Computed values

PET-OMat-S (machine-learned potential) run on InAlPAs (space group Pmm2), on the lattice of InGaPAs finished: bulk modulus B = 60 GPa
GGA-PBEsol run on As1 Br1 Ca1 Cd1 (space group #187), lattice parameters set to CaCdAsCl values finished: mean nearest-neighbour distance = 2.679 Å, average of the 5 shortest interatomic distances from the Br site = 2.805 Å
PET-OMat-S+D3(BJ) (machine-learned potential) run on ordered ZnSe0.5Te0.5 (space group #156) finished: V/N = 25.5 Å^3/atom
GGA-PBE run on Cd2 Zr1 (space group #139), ε_biax = -1.5% in the (001) plane finished: frequency of the lowest Γ-point optical mode (negative values denote imaginary frequencies) = 84.50 cm⁻¹
PET-MAD-S 1.6 (machine-learned potential) run on ordered Al0.75Ga0.25P (space group #8), [010] axis strained uniaxially by +3.6% finished: E(ε) − E(0) = 10.10 meV per atom, axial stress under uniaxial loading (tensile positive) = 4.395 GPa
GGA-PBEsol run on CuAgCr2Ti2S8 (space group Imm2) finished: largest on-site spin moment = 2.705 Bohr magnetons
r²SCAN run on BN, sheet, +1% biaxial strain in its plane (remark: without LO-TO splitting) finished: ω_max(Γ) = 1308 cm⁻¹
GGA-PBEsol run on B1 N1 S2 Sn4 (space group #164) finished: crystal density = 6.441 g/cc, mean nearest-neighbour distance = 2.529 Å, cell length a = 3.636 Å, unit-cell parameter c = 12.70 Å
r²SCAN run on ScCu3Se3 (space group R-3), at 15 GPa finished: orientationally averaged effective hole mass (harmonic average) = 0.320 m_e
LDA run on As3 P1 S12 Zr2 (space group #6), [001], [010] shear strain component = +0.75% finished: electron effective mass m* = 0.75 m_e
SevenNet-0 (machine-learned potential) run on ordered Hg0.4Mg0.6S0.8Se0.2 (space group #160), ε_biax = +1% in the (0001) plane finished: E(ε) − E(0) = 1.158 meV per atom, average in-plane stress (σ_xx + σ_yy)/2 (tensile > 0) = 0.725 GPa
GGA-PBE run on Ag1 Au1 Mg2 (space group #225), ε_biax = +3% in the (111) plane finished: V/N = 19.0 Å^3/atom
rVV10 run on Hf3 N4 Ta1 (space group #166) finished: calculated band gap = 0.00 eV
GGA-PBEsol run on Hf1 O4 Sn1 (space group #65), ε_biax = +0.8% in the (010) plane finished: E(ε) − E(0) = 2.474 meV per atom, average in-plane stress (σ_xx + σ_yy)/2 (tensile > 0) = 4.323 GPa
LAK run on anti-CdI2-type dititanium oxide finished: electronic DOS in a window of about ±0.2 eV centered on the Fermi energy = 0.321 states/eV per atom, average electron speed at the Fermi level = 4.162 10⁵ m/s
PBE+D3 run on ordered Ge0.25Sn0.75O2 (space group #12) finished: electron effective mass m* = 0.19 m_e